DFT results

When ScPd7P2 (space group I4/mmm) is calculated with N12, the average DOS within approximately ±0.4 eV of the Fermi level is 0.389 states/eV per atom. We ran BLYP on neutral Ir on the Ag site in Ru6IrAg (space group No. 123) (32 atoms per supercell) and found that its average DOS within approximately ±0.4 eV of the Fermi level is 1.149 states/eV per atom. We ran TM on a Nb-on-Zr substitution in HfZr2TiSi8 (space group No. 38) (site fraction 1/8) and found that its average DOS within approximately ±0.4 eV of the Fermi level is 0.308 states/eV per atom. We ran optB88-vdW on a Pt-on-Ta substitution (site 1 of 2) in 6R-tantalum diselenide (site fraction 1/8) and found that its average DOS within approximately ±0.4 eV of the Fermi level is 0.531 states/eV per atom. When Ir substituting for Al (site 2 of 3) in MoAl5 (space group P6322) (1 in 40) is calculated with r2SCAN+SOC, the average DOS within approximately ±0.4 eV of the Fermi level is 0.270 states/eV per atom. When a S-on-C substitution (site 2 of 2) in Hf8C3N2 (space group No. 12) (site fraction 1/6) is calculated with r2SCAN+D3(BJ)+SOC, the average DOS within approximately ±0.4 eV of the Fermi level is 0.426 states/eV per atom. When an Au-on-Pd substitution (site 3 of 3) in YPd6Cu6 (space group No. 12) (site fraction 1/12) is calculated with HSE06 hybrid DFT, the average DOS within approximately ±0.4 eV of the Fermi level is 0.249 states/eV per atom. We ran r2SCAN+rVV10 on a P-on-S substitution (site 3 of 4) in PtSSe (space group No. 156) (25% P doping) and found that its average DOS within approximately ±0.4 eV of the Fermi level is 0.198 states/eV per atom. We ran LDA (VWN) on AgSn4 (space group Ccce) and found that its average DOS within approximately ±0.4 eV of the Fermi level is 0.442 states/eV per atom. We ran r2SCAN meta-GGA on neutral Cu on the Al site in Y2Cu7Al (space group No. 115) (40 atoms per supercell) and found that its average DOS within approximately ±0.4 eV of the Fermi level is 0.486 states/eV per atom. When a Ta-on-Y substitution in Y2Al3Si2 (space group No. 12) (site fraction 1/8) is calculated with r2SCAN+SOC, the average DOS within approximately ±0.4 eV of the Fermi level is 0.269 states/eV per atom. When a neutral H interstitial in Sc2HfS4 (space group Cmmm) (28-atom cell) is calculated with HSE06 hybrid DFT, the average DOS within approximately ±0.4 eV of the Fermi level is 0.310 states/eV per atom. We ran DFT (PBEsol) on NbMo5W (space group No. 6) and found that its average DOS within approximately ±0.4 eV of the Fermi level is 0.540 states/eV per atom and its energy of mixing ΔE_mix (reference states: NbMo6 and NbW6, both in space group R-3m) is 2.378 meV per atom. We ran HSE06 hybrid DFT on B substituting for C in Hf4SiC2 (space group P21/m) (1 in 8) and found that its average DOS within approximately ±0.4 eV of the Fermi level is 0.316 states/eV per atom. When a neutral native Sn interstitial in TiSnPt2Se8 (space group No. 12) (24 atoms per supercell) is calculated with r2SCAN+rVV10, the average DOS within approximately ±0.4 eV of the Fermi level is 0.274 states/eV per atom. We ran DFT (PBEsol) on Li substituting for Ga in Y2CuGa (space group P4/mmm) (1 in 8) and found that its average DOS within approximately ±0.4 eV of the Fermi level is 0.772 states/eV per atom.